Simulation summary

NiAs-type IrSb
functional: optPBE-vdW
calculated band gap E_g: 0.00 eV

Y2Sc3AlN6 (space group C2, no. 5), neutral yttrium vacancy (site 1 of 2), 48-atom cell, μ_i = μ_i(pure element)
functional: hybrid DFT (HSE06)
remark: doubtful: it includes the strain energy of another functional's geometry
E_form: 9.65 eV

phi-AgIn2(100) surface, 13.6 Å thick film
functional: vdW-DF-cx
remark: doubtful: it includes the strain energy of another functional's geometry
surface energy: 0.88 J/m^2

VMo (space group Fd-3m, no. 227), neutral molybdenum vacancy, supercell of 32 atoms
functional: hybrid DFT (HSE06)
density of states N(E) averaged over approximately E_F ± 0.4 eV: 0.770 states/eV per atom

TiCu2(010) surface (space group Cmcm, no. 63), 6.8 Å thick film
functional: HSEsol
calculated band gap E_g: 0.00 eV

MgCd3STe3 (space group P3m1)
functional: DFT-PBEsol
B_0: 42 GPa

In2Au2Sn (space group P-3m1), (10-10) surface, 11.9 Å film
functional: vdW-DF3-opt2
workfunction: 4.37 eV

Ge2Sb4S3Te5 (space group Cm, no. 8), aluminum-on-germanium substitution (site 2 of 2), on 1 of 6 sublattice sites
functional: r2SCAN+rVV10
remark: doubtful: the moment doesn't fit the electron count, so bands are partly filled on this k-mesh
total spin moment m_s of the cell: 0.778 μ_B
maximum atom-resolved spin moment: 0.145 μ_B

Ti3VO8 (space group Immm, no. 71)
functional: PBEsol+DMFT
highest long-lived on-site d-electron moment in the paramagnetic (PM) phase: 0.971 μ_B
maximum short-time (τ = 0) d-shell moment: 1.541 μ_B

AgInSe2 (space group R-3m), C substituting for Se, 12.5% C
functional: DFT (r2SCAN)
calculated occupied-unoccupied gap: 0.000 eV

TiWCu (space group P4/nmm, no. 129)
functional: PET-OMat-S (machine-learned potential)
B_0: 177 GPa

In2Al2AsSb3 (space group P3m1, no. 156), neutral aluminum vacancy (next to 1 As and 3 Sb), 32-atom cell, μ_i = μ_i(pure element)
functional: PET-OMat-S (machine-learned potential)
E_form: 2.43 eV

Y3CuAl5(10-10) surface (space group P-62m, no. 189), 18.1 Å thick film
functional: vdW-DF3-opt1
density of states N(E) averaged over approximately E_F ± 0.2 eV: 0.439 states/eV per atom

NaAg3S2 (space group Fd-3m, no. 227), neutral sulfur vacancy, supercell of 24 atoms
functional: DFT (r2SCAN)
average nearest-neighbor outward relaxation at the defect site: -0.274 angstrom
largest displacement of a host atom: 0.287 angstrom

Ga3P2As (space group P6_3mc, no. 186), indium-on-gallium substitution (next to 1 As and 3 P), on 1 of 24 sublattice sites
functional: DFT (r2SCAN)
calculated largest E_g near the Fermi energy: 1.333 eV
calculated occupied-unoccupied gap: 1.333 eV

LaCoGe3(100) surface (space group I4mm, no. 107), 8.6 Å thick film
functional: hybrid DFT (HSE06)
remark: doubtful: it includes the strain energy of another functional's geometry
surface energy: 1.12 J/m^2

Ti3RuZn2(101) surface (space group P4/mmm, no. 123), 8.8 Å thick film
functional: hybrid DFT (HSE06)
density of states N(E) averaged over approximately E_F ± 0.2 eV: 0.474 states/eV per atom

Rb2MgFeH6(11-20) surface (space group P-3m1, no. 164), 9.0 Å thick film
functional: hybrid DFT (HSE06)
calculated lowest direct band-gap energy E_dir: 2.042 eV

InGa5AlAs7 (space group R3m, no. 160), neutral interstitial fluorine atom, 42-atom cell, μ_i = μ_i(pure element)
functional: rMS-RPBEl
remark: doubtful: it includes the strain energy of another functional's geometry
E_form: -2.15 eV

Co2Pt2Ni3 (space group Cm, no. 8)
functional: DFT-PBEsol
cell volume per atom: 12.1 Å³/atom

HCuTlSO5 (space group P21/m)
functional: hybrid DFT (HSE06)
calculated occupied-unoccupied gap: 3.775 eV
maximum atom-resolved spin moment: 0.769 μ_B

Sc6PTe3Se2 (space group C2/m), Mo substituting for Sc (site 2 of 2), 1 in 18
functional: DFT-PBEsol
density of states N(E) averaged over approximately E_F ± 0.4 eV: 0.501 states/eV per atom

Au5Cu2 (space group C2/c)
functional: PET-OMAD-S (machine-learned potential)
remark: without LO-TO splitting
highest-frequency Γ mode without LO–TO splitting: 174 cm-1

Ba8Sr6Ir (space group R-3, no. 148), neutral interstitial carbon atom, supercell of 30 atoms
functional: hybrid DFT (HSE06)
density of states N(E) averaged over approximately E_F ± 0.4 eV: 0.944 states/eV per atom

Pb2Cd2S3Te(010) surface (space group Cm, no. 8), 6.1 Å thick film
functional: DFT (r2SCAN)
ionization energy: 5.25 eV

Sc2SnN (space group P63/mmc), (10-10) surface, 14.1 Å film
functional: DFT (r2SCAN)
average distance from each atom to its closest neighbor: 2.404 angstrom
geometric slab thickness excluding atomic radii: 13.27 angstrom
shortest interatomic distance d_min: 2.104 angstrom

Pd2AsTe(11-20) surface (space group P-6m2, no. 187), 6.0 Å thick film
functional: optB86b-vdW
calculated band gap E_g: 0.00 eV

MgHgGa2Al2S6Se2 (space group P1)
functional: PET-OMat-S (machine-learned potential)
B_0: 37 GPa

Y6NiSn2 (space group P-62m, no. 189), neutral nickel-on-tin antisite, 27-atom cell, μ_i = μ_i(pure element)
functional: GAM
remark: doubtful: it includes the strain energy of another functional's geometry
E_form: 1.51 eV

ZrTi2SnS8 (space group P2/m, no. 10), gallium-on-tin substitution, on 1 of 4 sublattice sites
functional: r2SCAN+D3(BJ)
lattice parameter a: 6.135 angstrom
lattice constant b: 3.534 angstrom
cell length c: 11.44 angstrom
average of the 6 shortest interatomic distances from the doping site: 2.472 angstrom
relative change in volume per atom: -2.112 %

Ba2CdZnO2S2(11-20) surface (space group P3m1, no. 156), 10.2 Å thick film
functional: PBEsol+D3(BJ)
CBM depth below vacuum: 1.74 eV

MgLa2Ge2 (space group P4/mbm, no. 127)
functional: rev-vdW-DF2
density of states N(E) averaged over approximately E_F ± 0.4 eV: 0.406 states/eV per atom